With r2SCAN, we obtain for Ar migration by the interstitial mechanism in Ir (Fm-3m) (remark: not checked against measurements; the small cell strains the interstitial, raising its energy; the small cell strains the saddle, raising its energy) a migration barrier for diffusion in three dimensions (without zero-point energy) of 1.12 eV and a migration barrier for diffusion in three dimensions (with zero-point energy) of 1.08 eV.
With r2SCAN, we obtain for Ar segregated at the Σ5 (310)[001] symmetric tilt grain boundary in bcc Mo (one impurity atom per 0.78 nm²) (remark: only its sign was checked against measurements) a Rice-Wang change in the work of separation per solute atom (negative if embrittling) (solute left where the cleavage finds it) of -6.54 eV and a change in the work of separation per area (solute left where the cleavage finds it) of -1.34 J/m².
Calculations on acetic acid adsorbed on bare Ni(100) (coverage 1.04 per nm², intact) with r2SCAN+rVV10 yield a shortest bond from adsorbate O to surface Ni of 1.93 Å, a shortest bond from adsorbate C to surface Ni of 1.96 Å, a largest change in C-O bond length on adsorption of 0.146 Å, a largest change in C-C bond length on adsorption of 0.018 Å and a largest change in C-H bond length on adsorption of 0.005 Å.
With PBEsol ΔSCF on HSE06 geometries, we obtain for an O atom (bonded to 1 Si at 1.61 Å and 1 Hf at 2.15 Å with an angle of 125°; 6.3 Å from the defect's centre; 0.7 Å into the amorphous SiO2 from the interface) at interstitial H (charge -1; 0.4 Å into the amorphous SiO2 from the interface) in a stack of layer of (100)-oriented o-Hf$_{0.5}$Zr$_{0.5}$O$_2$ with an amorphous SiO$_2$ underlayer (remark: atoms' shifts narrowly missed their lab check; one small model of the interface; the alloy is an ordered stand-in; includes this model's interface dipole) a core-level O 1s binding-energy shift (relative to the mean line inside the orthorhombic Hf0.5Zr0.5O2 without the defect) of -0.45 eV, an initial-state part of the O 1s shift (relative to the mean line inside the orthorhombic Hf0.5Zr0.5O2 without the defect) of -1.13 eV and a final-state (screening) part of the O 1s shift (relative to the mean line inside the orthorhombic Hf0.5Zr0.5O2 without the defect) of 0.68 eV.